DFT results

| formula | case | method | Sb–N(amine) distance [angstrom] | shortest bond distance r(Sb–OH) [angstrom] | length of the longest antimony–hydroxide bond [angstrom] |
|---|---|---|---|---|---|
| [Sb(C2H4NO2)(OH)3]⁻ in aqueous solution | seesaw, singlet, ligand bound by 1 amine N; ligand, in any protonation state: glycinate | B3LYP-D4/C-PCM with no outer waters | 2.541 | 2.011 | 2.094 |